Calculated properties

Na4Li8Sn3Sb in I4/mmm by r2SCAN → spectral width of the transparent region above the lowest plasmon frequency 0.00 eV, bandwidth of hyperbolic dispersion 0.00 eV, CIELAB chroma 27, CIELAB lightness 46, color coordinate a* -5, b* component in CIE L*a*b* color space -27
LuMgHf₂N₄ in I-4m2 by r2SCAN → spectral width of the transparent region above the lowest plasmon frequency 0.97 eV, bandwidth of hyperbolic dispersion 0.09 eV, CIELAB chroma 30, CIELAB lightness 34, color coordinate a* 16, b* component in CIE L*a*b* color space -26
Ca₃YO₄ in Cmmm by r2SCAN → spectral width of the transparent region above the lowest plasmon frequency 3.35 eV, bandwidth of hyperbolic dispersion 0.00 eV, CIELAB chroma 90, CIELAB lightness 58, color coordinate a* 32, b* component in CIE L*a*b* color space 84
AgBr₂ in P4/nmm by r2SCAN → spectral width of the transparent region above the lowest plasmon frequency 0.85 eV, bandwidth of hyperbolic dispersion 2.36 eV, CIELAB chroma 46, CIELAB lightness 82, color coordinate a* -13, b* component in CIE L*a*b* color space 44